First-principles data

| formula | symmetry | functional | remark | alloy formation enthalpy from the Pm parent compounds Si2C and Si2Ge [meV per atom] |
|---|---|---|---|---|
| Si4GeC | Pm, No. 6 | GFN1-xTB (tight binding) | doubtful: the cell and its end members may not have kept one structure | 52.71 |